GGA-PBEsol predicts that CrCuO2 in C2/m (+1% biaxial strain in the (001) plane) has a distance from chromium to the furthest atom in its first coordination sphere of 1.980 Å and a lattice strain perpendicular to the (001) planes of -0.618 %.

Experiment gives unstrained GaN (P63mc) a band gap of 3.44 eV (direct). GW (G₀W₀@PBEsol) predicts that wurtzite GaN (+2% biaxial strain in the (0001) plane) has a calculated minimum direct band gap of 2.826 eV.

GW (G₀W₀@PBEsol) predicts that Zr2PtNiSn2 in R3m has a calculated energy gap of 0.94 eV.

SevenNet-0 (machine-learned potential) predicts that Ag4HfSe2S2 in P-421m has a C44 of 4.86 GPa.

LAK predicts that Li5PS4Cl2 in Amm2 has a calculated energy gap of 3.45 eV.

GGA-PBEsol gives VNbTa2C3 in R3m (at 10 GPa) a volume per atom of 11.2 Å^3/atom.

PBE+D3(BJ) gives HgSrPBr in Pmm2 (+2% uniaxial strain along [010]) a volume per atom of 29.8 Å^3/atom.

GGA-PBE gives Sn3Ge4C in P3m1 (-1.5% biaxial strain in the (10-10) plane) a density of states within about 0.2 eV of the Fermi energy of 0.122 states/eV per atom, a strain energy per atom of 4.926 meV/atom and an average in-plane normal stress (+ tensile, − compressive) of -1.996 GPa.

HSE06@PBE gives AlLuLa2O6 in P-6m2 a calculated energy gap of 4.92 eV.

GGA-PBE predicts that Co3Zn2 in R-3m (spins alternating (11-20) planes) has a density of states within about 0.4 eV of the Fermi energy of 1.458 states/eV per atom, a maximum atom-resolved spin moment of 0.968 μ_B and an energy relative to the ferromagnetically initialized state of 130.3 meV per Co atom.

SCAN gives ordered Sn0.25Ge0.75Te in Cm (+1.2% biaxial strain in the (001) plane) an average electron effective mass of 0.17 m0.

GGA-PBEsol predicts that FeCeSi in P4/nmm has a volume per atom of 17.5 Å^3/atom.

GGA-PBE predicts that CdZnSeTe in P3m1 has a softest optical mode frequency at q = 0 (negative if unstable) of 38.38 cm⁻¹.

PBE0@PBE gives InGaAl2O6 in Cm (-1.5% biaxial strain in the (010) plane) a calculated energy gap of 5.39 eV.

r²SCAN gives SnTiPb2O6 in Pmm2 an average electron effective mass of 0.65 m0.

r2SCAN+D3(BJ)-ATM predicts that WNbO4 in P-6m2 has a formation enthalpy of -2.21 eV per atom.